Calculations on Zn2SiS4 (C2221) with r2SCAN meta-GGA yield a G of 21 GPa and an elastic modulus of 53 GPa.
With GGA-PBEsol, we obtain for Al7Ru9 (Pm-3m) a calculated Eg of 0.0 eV.
With r2SCAN+rVV10, we obtain for Ge3Si37C40 (Cm) a G of 199 GPa and an elastic modulus of 461 GPa.
Calculations on CdGe11Se12 (Pmc21) with r2SCAN+rVV10 yield a theoretical density of 5.36 g/cm³ and a cohesive energy of the solid of 3.53 eV per atom.
Calculations on Ni2CsTe3 (R-3m) (compare: mixture) with DFT-LDA yield a LDA equilibrium volume of 27.81 Å³/atom and a formation energy in the local density approximation of -0.408 eV per atom.
Calculations on SrBaK4O4 (P-3m1) with r2SCAN meta-GGA yield a G of 17 GPa and an elastic modulus of 44 GPa.
With r2SCAN meta-GGA, we obtain for GaFe3Se2(0001) (P63/mmc) (slab: large) a H adsorption energy (r2SCAN) of 0.80 eV, a CO adsorption energy (r2SCAN) of -0.04 eV and a ΔE(H*) − ΔE(CO*) computed with r2SCAN of 0.84 eV.
With r2SCAN meta-GGA, we obtain for CeNaGe2N4 (I-4) a theoretical density of 5.70 g/cm³, an energy relative to competing phases of 32 meV/atom and a cohesive energy of the solid of 4.66 eV per atom.
Calculations on Ba10La2Cu3O6N6 (Immm) with r2SCAN meta-GGA yield a formation energy per atom of -1.6 eV per atom.
With r2SCAN meta-GGA, we obtain for SrPbAl4O2(BO3)4 (P-1) a G of 32 GPa and an elastic modulus of 81 GPa.
Calculations on NiTiP2O8 (P21/m) with r2SCAN+U yield a G of 53 GPa and an elastic modulus of 126 GPa.
Calculations on Ba6Lu6RhPd24Zn8 (Pm-3m) with r2SCAN meta-GGA yield a bulk modulus of 84 GPa.
Calculations on SrBa3Si2 (P21/m) with GGA-PBEsol yield a formation energy per atom of -0.4 eV per atom.
Calculations on RuFe3 (Fm-3m) with r2SCAN meta-GGA yield a formation energy per atom of 0.0 eV per atom.
With r2SCAN meta-GGA, we obtain for V2CN (P63/mmc) a mean atomic volume of 9 Å³/atom.
Calculations on K2LiTe (R3m) with r2SCAN+rVV10 yield a mean surface energy of the equilibrium morphology of 0.25 J/m², a percentage area of the main crystallographic form in the equilibrium habit of 36 %, a Wulff shape flatness of 1.09, an elongation ratio of the Wulff shape of 1, a degree of sphericity of the equilibrium crystal habit of 0.92 and a ΔEf (5 nm particle) of -0.777 eV per atom.